DFT results

Ca₂Pt₄Al₃Sn (space group P4̄m2)
functional: r2SCAN
bare Drude plasma energy: 4.66 eV
minimum unscreened plasma energy over polarizations: 3.32 eV
lowest plasmon energy: 13.27 eV
localized surface plasmon resonance quality factor −ε_1/ε_2 at 633 nm: 0.76
fraction of incident sunlight absorbed by an opaque specimen: 31 %
T_vis of a 10 nm film: 33 %

La₁₂GeSi₆ (space group Im3̄)
functional: r2SCAN
bare Drude plasma energy: 1.11 eV
lowest plasmon energy: 12.58 eV
localized surface plasmon resonance quality factor −ε_1/ε_2 at 633 nm: 0.06
fraction of incident sunlight absorbed by an opaque specimen: 44 %
T_vis of a 10 nm film: 23 %
average interband ε₂ between 800 and 2500 nm: 36

ordered Zr₀.₅Ti₂.₅Co₂ (space group P4/mmm)
functional: r2SCAN
bare Drude plasma energy: 3.52 eV
minimum unscreened plasma energy over polarizations: 2.82 eV
lowest plasmon energy: 16.04 eV
fraction of incident sunlight absorbed by an opaque specimen: 44 %
T_vis of a 10 nm film: 21 %
hyperbolic bandwidth: 0.00 eV

La₂PdCuAs₂O₂ (space group P4̄m2)
functional: r2SCAN
bare Drude plasma energy: 3.53 eV
minimum unscreened plasma energy over polarizations: 0.63 eV
lowest plasmon energy: 1.58 eV
extent of the optically clear region above the plasmon energy: 0.40 eV
fraction of incident sunlight absorbed by an opaque specimen: 59 %
T_vis of a 10 nm film: 57 %

Pd₂AsTe (space group P6̄m2)
functional: r2SCAN
bare Drude plasma energy: 5.82 eV
minimum unscreened plasma energy over polarizations: 5.63 eV
lowest plasmon energy: 17.79 eV
localized surface plasmon resonance quality factor −ε_1/ε_2 at 633 nm: 0.96
fraction of incident sunlight absorbed by an opaque specimen: 27 %
T_vis of a 10 nm film: 29 %

La₂Ni₃AgSb₄ (space group P4̄m2)
functional: r2SCAN
bare Drude plasma energy: 3.16 eV
minimum unscreened plasma energy over polarizations: 2.76 eV
lowest plasmon energy: 14.33 eV
fraction of incident sunlight absorbed by an opaque specimen: 47 %
T_vis of a 10 nm film: 28 %
hyperbolic bandwidth: 0.00 eV

Sr3YAl8 (space group R3m)
functional: r2SCAN
bare Drude plasma energy: 4.40 eV
minimum unscreened plasma energy over polarizations: 4.13 eV
lowest plasmon energy: 12.95 eV
localized surface plasmon resonance quality factor −ε_1/ε_2 at 633 nm: 0.18
fraction of incident sunlight absorbed by an opaque specimen: 37 %
T_vis of a 10 nm film: 22 %

Y₆SnAs₂Se₃ (space group C2/m)
functional: r2SCAN+rVV10
bare Drude plasma energy: 3.96 eV
minimum unscreened plasma energy over polarizations: 3.79 eV
lowest plasmon energy: 16.18 eV
fraction of incident sunlight absorbed by an opaque specimen: 62 %
T_vis of a 10 nm film: 52 %
hyperbolic bandwidth: 0.00 eV

Fe4Rh (space group I4/m)
functional: r2SCAN
bare Drude plasma energy: 5.56 eV
minimum unscreened plasma energy over polarizations: 5.48 eV
lowest plasmon energy: 8.90 eV
localized surface plasmon resonance quality factor −ε_1/ε_2 at 633 nm: 0.12
fraction of incident sunlight absorbed by an opaque specimen: 38 %
T_vis of a 10 nm film: 22 %

Ag₂MgInTe₄ (space group I4̄)
functional: r2SCAN+rVV10
bare Drude plasma energy: 2.48 eV
lowest plasmon energy: 12.72 eV
fraction of incident sunlight absorbed by an opaque specimen: 74 %
T_vis of a 10 nm film: 70 %
hyperbolic bandwidth: 0.00 eV
average interband ε₂ between 800 and 2500 nm: 4.8

Sr2AgZn3 (space group Imm2)
functional: r2SCAN
bare Drude plasma energy: 4.83 eV
minimum unscreened plasma energy over polarizations: 4.07 eV
lowest plasmon energy: 10.03 eV
localized surface plasmon resonance quality factor −ε_1/ε_2 at 633 nm: 1.4
fraction of incident sunlight absorbed by an opaque specimen: 27 %
T_vis of a 10 nm film: 46 %

Zr3Ir2Zn (space group Pmma)
functional: r2SCAN
bare Drude plasma energy: 2.99 eV
minimum unscreened plasma energy over polarizations: 2.52 eV
lowest plasmon energy: 13.95 eV
fraction of incident sunlight absorbed by an opaque specimen: 44 %
T_vis of a 10 nm film: 19 %
hyperbolic bandwidth: 0.00 eV

Ba₃Pt₄In₂Ga₂ (space group P3̄m1)
functional: r2SCAN
bare Drude plasma energy: 3.98 eV
minimum unscreened plasma energy over polarizations: 3.10 eV
lowest plasmon energy: 9.93 eV
localized surface plasmon resonance quality factor −ε_1/ε_2 at 633 nm: 0.24
fraction of incident sunlight absorbed by an opaque specimen: 41 %
T_vis of a 10 nm film: 33 %

MgNi4P3 (space group P4/mmm)
functional: r2SCAN
bare Drude plasma energy: 4.84 eV
minimum unscreened plasma energy over polarizations: 3.90 eV
lowest plasmon energy: 20.73 eV
localized surface plasmon resonance quality factor −ε_1/ε_2 at 633 nm: 0.22
fraction of incident sunlight absorbed by an opaque specimen: 44 %
T_vis of a 10 nm film: 47 %

BaRhAgSn₂ (space group I4̄m2)
functional: r2SCAN
bare Drude plasma energy: 4.41 eV
minimum unscreened plasma energy over polarizations: 4.26 eV
lowest plasmon energy: 11.23 eV
fraction of incident sunlight absorbed by an opaque specimen: 47 %
T_vis of a 10 nm film: 41 %
hyperbolic bandwidth: 0.00 eV

Y₄AuGe₈ (space group Pmm2)
functional: r2SCAN
bare Drude plasma energy: 4.03 eV
minimum unscreened plasma energy over polarizations: 1.33 eV
lowest plasmon energy: 15.32 eV
localized surface plasmon resonance quality factor −ε_1/ε_2 at 633 nm: 0.09
fraction of incident sunlight absorbed by an opaque specimen: 41 %
T_vis of a 10 nm film: 23 %